| Compound | Functional | Remark | Formation energy [eV] |
|---|---|---|---|
| complex of 3-fold coordinated F with an adjacent Al atom in the polar HfO2 polymorph at a chemical potential offset Δμ(O) = −2.8 eV | VASP (PBEsol, Makov-Payne) | Fermi level 2 eV below the conduction edge | 0.438 |